Simulation summary

Crystal & Case & Method & Remark & +1/0 CTL referenced to the VBM of amorphous In$_{2}$O$_{3}$ [eV] \\
\hline
near-interface oxygen vacancy in a-HfO$_{2}$/a-In$_{2}$O$_{3}$ & 3.7 Å from interface 1 in a-In$_{2}$O$_{3}$, coordinated by 3 In & TASK & one site in one model; a metastable level in HSE06; the glass itself may hold the carrier; the same calculation in HSE06 missed its lab check & 0.80 \\